Simulation summary

O/Mo(110) (EtCp precoverage 2.3 nm⁻²), 1.75 nm² cell / optB88-vdW//rev-vdW-DF2 (remark: the same calculation in rev-vdW-DF2 missed its lab check on clean surfaces; the clean surface's cell may differ in width) / change in adsorption energy relative to the clean surface (positive = weaker binding): -0.01 eV
polar orthorhombic ZrO2 with Ti substituting for 12.5% of the cations, (111) film at +2% biaxial strain, one quasi-random Zr28Ti4O64 cell, uniform polarization reversal with oxygen crossing the cation planes, through Pbcm / DFT-PBEsol (remark: not checked against measurements; the polar phase is strongly distorted) / energy barrier for polarization reversal: 135.8 meV per formula unit / energy of the switched state relative to the initial state, with the dopant sites unchanged: 6.3 meV per formula unit / ½ΔP on switching, c-axis component: 82.2 μC/cm²
OH-terminated α-cristobalite SiO2(101) with 4.9 OH nm⁻² as single silanols, reaction O-BCl(OH)* + H2O → O-B(OH)2* + HCl (co-reactant's ligand exchange; following O-H* + BCl3 → O-BCl2* + HCl and then O-BCl2* + H2O → O-BCl(OH)* + HCl; the grafted B is bonded to one O of the surface), 1.63 nm² cell / r²SCAN+rVV10 / TS imaginary frequency (lower bound): 334 cm-1
amorphous In-Ga oxide (In:Ga = 1:5), O atom (neighbours Ga at 1.86 Å (which has 5 O), Ga at 1.89 Å (5 O), In at 2.11 Å (6 O)), defect-free, quenched sample 4 / r²SCAN ΔSCF (remark: not checked against measurements; a learned potential made the glass) / EB(O 1s) − ⟨EB(O 1s, defect-free film)⟩: -0.55 eV
2×1-reconstructed (100) face of silicon with one hydrogen atom chemisorbed on every dimer atom, band of the umbrella of CH3 bonded to C (mixed with the wag of CH2 bonded to C and N; 7 modes per cell) at the reacting site after the step Si-H* + Hf(NEt2)4 → Si-Hf(NEt2)3* + HNEt2, 1.2 nm² cell / r²SCAN+rVV10 (remark: the product may have lower forms) / intensity-weighted mean harmonic frequency: 1380 cm-1 / harmonic frequency of the deuterated isotopologue (D replacing H): 1128 cm-1
a-InZnO (In:Zn = 1:3), O atom (bonded to 1 In and 3 Zn at 1.98 to 2.12 Å), defect-free, quenched sample 7 / r²SCAN with semicore states (remark: such values missed their lab check; a learned potential made the glass) / C_Q(¹⁷O): 2.88 MHz
4H-silicon carbide, complex of a Si monovacancy and a H interstitial defect (V_Si–H_i), on the quasi-cubic site of Si, net spin 1 μB at charge -2 and 0 μB at charge -3 / DFT-r2SCAN (remark: this method missed its lab check) / charge-state transition level (−2/−3) referenced to the VBM: 2.26 eV / charge-state transition level (−2/−3) under the CBM: 0.35 eV
the reaction N2O* → NO* + N* on Rh(111) precovered with 1.9 (MeCp) per nm², 1.57 nm² cell / rev-vdW-DF2 (remark: this method missed its lab check on clean surfaces' barriers) / barrier height from the adsorbed reactant to the transition state: 0.33 eV / ETS − E(separately adsorbed products): 2.10 eV / Ea,app (from the gas-phase reactant): -0.50 eV
thermal ALD of Cu on Cu(111) from Cu(P(CH3)3)Cp, then NH3, then H2, doses: 10 Pa for 2 s then 100 Pa for 10 s then 100 Pa for 10 s, with 5 s purges / a mean-field microkinetic model on r²SCAN+rVV10//rev-vdW-DF2 (worse than guessing on published processes) (remark: this model missed its lab check; the precursor already loosens a ligand as it lands; the model has no sink for the precursor's carbon, so any that stays limits growth) / minimum temperature of the ALD window, scanned from 50 to 400 °C: 50 °C
sapphire (aluminum oxide), complex of a substitutional Mg impurity at the Al site and a substitutional N impurity at the O site (Mg_Al–N_O), charge +3, spin 1/2, about C1 symmetry, nucleus: Al with 5 O at 1.73 to 1.92 Å, 2.34 Å from the atom with the most spin / DD-PBE0 on HSE06 geometries / ²⁷Al CQ: -5.48 MHz / site spin magnetisation (Voronoi-cell integration): 0.009 electrons
m-HfO2(-111) surface with mixed hydroxylation, 2.3 bridging and 2.3 terminal OH per nm², reaction O-H* + SiMe3(NHSiMe3) → O-SiMe3* + SiMe3(NH2) (first ligand exchange), 1.31 nm² cell / ωB97M-V//r²SCAN+rVV10 (remark: r2SCAN+rVV10 missed its lab check on barriers; a higher saddle may lie on the way; a more strongly bound state lies off this path; other bonds change too; the barrier may be largely the molecule's release from another site) / activation energy with respect to the adsorbed reactant: 0.85 eV
a-GaZnO (Ga:Zn = 1:5), O atom (neighbours Ga at 1.88 Å (which has 4 O), Zn at 1.96 Å (4 O), Zn at 2.09 Å (4 O), Zn at 2.18 Å (4 O); 2.66 Å from the defect) at an O vacancy (charge +2; the missing O was bonded to 1 Ga and 2 Zn; nearest metals Zn at 2.3 Å, Zn at 2.6 Å, Zn at 2.7 Å, Zn at 2.7 Å and Ga at 3.1 Å) / r²SCAN with half a core hole (remark: such values missed their lab check; a learned potential made the glass; includes a lasting rearrangement of the glass) / O K-edge XAS onset shift vs. the same atom in the defect-free structure: -0.22 eV / E_centroid(with defect) − E_centroid(without defect) for the same atom's O K-edge absorption: 0.14 eV
a-InGaO (In:Ga = 1:1), O atom (bonded to 2 In and 1 Ga; 2.89 Å from the defect) at interstitial H (charge -1; as H on metal; nearest metals Ga at 1.7 Å, Ga at 2.0 Å, In at 3.1 Å, In at 3.1 Å and In at 3.3 Å) / DFT-r2SCAN (remark: not checked against measurements; a learned potential made the glass; usually not the lowest form at this charge; without the cell's charged background, about 0.2 eV higher per unit of positive charge; with the core hole its sign may differ) / initial-state O 1s core-level binding energy shift relative to the O average in the defect-free film: 0.18 eV / O 1s binding energy shift without final-state effects, relative to the same atom in the absence of the defect: -0.03 eV
reactant complex of the gas-phase abstraction Ir(acac)3 + CH3 → Ir(CH3C(O)CHC(CH2)O)(acac)2 + CH4, doublet; acac: acetylacetonate / PW6B95-D3(BJ)//ωB97X-D3(BJ) (remark: not checked against measurements) / ΔH(298 K) relative to separated reactants: -7.7 kJ/mol
beta-Ga2O3 in C2/m, interstitial O, net spin 0 μB at charge 0 and 1 μB at charge -1, in a metastable form at charge 0 / HISS (remark: a lower electronic state was found; one charge is never the lowest (negative U); one vibration describes it poorly; the host also self-traps holes; from an extrapolated curve; such barriers missed their lab check, and real ones can be far lower) / nonradiative hole capture barrier in the Marcus approximation, charge state -1 before capture: 0.00 eV
GaSb (F-43m) at 6.25% Ge occupancy of the Sb site (1.1×10²¹ Ge atoms per cm³), periodic array of neutral dopants, at the undoped r2SCAN+rVV10 lattice, no spin-orbit coupling / LAK on r²SCAN geometries (remark: the same calculation in HSE06 missed its lab check) / Burstein–Moss shift of the undoped host at the same hole concentration in the rigid-band approximation: 0.706 eV / optical hole mass with EF shifted rigidly in the undoped host bands to give the same hole count: 0.354 m_0 / unscreened Drude plasma frequency of the pure host with equivalent rigid-band hole doping: 2.07 eV
BN in F-43m, Si on B's site next to a vacancy of N, charge -1, spin 1/2, about C1 symmetry, nucleus: B with 4 N at 1.54 to 1.57 Å, 2.48 Å from the atom with the most spin / DFT-HSE06 / nuclear quadrupole coupling constant of ¹¹B: -0.14 MHz / site spin magnetisation (Voronoi-cell integration): 0.014 electrons / integrated s spin density inside the atomic PAW sphere: 0.003 electrons / integrated p spin density inside the atomic PAW sphere: 0.009 electrons
S segregated to the coincidence interface between Mo(110) and N-terminated wurtzite AlN(000-1), one solute atom per 0.84 nm², matched at 6:5 surface cells, rotated by 19.5°, AlN strained by 1.4% and -0.6% / DFT-PBEsol (remark: not checked against measurements; an idealized interface, with no sites tried inside the AlN) / minimum segregation energy over all sites, relative to a substitutional site in bulk Mo (negative if bound): -2.16 eV
decomposition of SiH3Cl* to SiH2Cl* + H* over Co/Si-terminated CoSi(100) in the presence of coadsorbed CO (3.4 nm⁻²), 1.17 nm² cell / harmonic transition-state theory on optB88-vdW//rev-vdW-DF2 (remark: the same calculation in rev-vdW-DF2 missed its lab check on clean surfaces' barriers; it may split as it lands) / log10 of the forward rate constant in s⁻¹ at 200 °C: 10.0 / log10 of the forward rate constant in s⁻¹ at 300 °C: 10.6 / log10 of the forward rate constant in s⁻¹ at 400 °C: 11.1
polar orthorhombic HfO2 with Ce substituting for 12.5% of the cations, (111) film at +2% biaxial strain, one quasi-random Hf28Ce4O64 cell, uniform polarization reversal with oxygen crossing the cation planes, through Pbcm / DFT-r2SCAN (remark: not checked against measurements) / energy barrier for polarization reversal: 183.1 meV per formula unit / energy of the switched state relative to the initial state, with the dopant sites unchanged: -6.9 meV per formula unit / ½ΔP on switching, c-axis component: 76.6 μC/cm²
gas-phase protolysis Pt(acac)2 + (CH3)2NNH2 → Pt(CH3N(CH3)NH)(acac) + Hacac, Hacac: acetylacetone (enol), acac: acetylacetonate / r²SCAN-D4//ωB97X-D3(BJ) (remark: the same calculation in ωB97M-V missed its lab check on activation energies; part of the path wasn't followed, so the barrier may be higher) / singlet TS enthalpy relative to isolated reactants (T = 298 K): 75.1 kJ/mol
insertion reaction Ga(CH3)3 + GeH2 → Ga(GeH2CH3)(CH3)2 in the gas phase / CCSD(T)//ωB97X-D3(BJ) / enthalpy change from reactants to products at 298 K: -190.1 kJ/mol
SiO2 on pseudomorphic Si0.75Ge0.25(001) with the in-plane lattice constant of Si, Si dangling bond (backed by two Si and one Ge, a model of the Pb1 centre) near the interface, 1.0 Å into the Si0.75Ge0.25 from interface 1, total charge 0, reaction: Si-H → H in one of that atom's back bonds / RPBE (remark: one path at one site in one model; the same calculation in HSE06 missed its lab check) / Ea,fwd: 1.80 eV / reverse activation energy: 0.03 eV / total-energy change from initial to final state: 1.77 eV
oxygen vacancy (V_O) close to the interface between amorphous HfO2 and amorphous SiO2 (model 2), 5.3 Å into the amorphous SiO2 from interface 1, total charge 0, reaction: Si-Si + HF → Si-F + H-Si / HSE06 + transition-state theory with a kT/h prefactor (remark: one path at one site in one model; not checked against measurements) / order of magnitude, log10(k/s⁻¹), of the forward rate with zero-point vibrational energy correction at 125 °C: -1.9 / order of magnitude, log10(k/s⁻¹), of the forward rate with zero-point vibrational energy correction at 400 °C: 4.4 / log10 of the ZPE-corrected reverse rate constant in s⁻¹ at 125 °C: -27.6 / log10 of the ZPE-corrected reverse rate constant in s⁻¹ at 400 °C: -10.8